Calculated properties

monoclinic Ca1 Ge1 O5 Ti1 (space group C2/c); QSGW with the vertex; bandgap Eg (QSGW + vertex) 5.65 eV; minimum direct band gap from QSGW with vertex corrections 5.70 eV
trigonal Bi2 O6 Sr1 (space group P-31m); QSGW with the vertex; bandgap Eg (QSGW + vertex) 3.72 eV; minimum direct band gap from QSGW with vertex corrections 3.88 eV [experiment: optical gap = 1.93 eV (diffuse reflectance)]
tetragonal Mg2 S1 Se1 (space group P-4m2); QSGW with the vertex; bandgap Eg (QSGW + vertex) 4.97 eV; minimum direct band gap from QSGW with vertex corrections 4.97 eV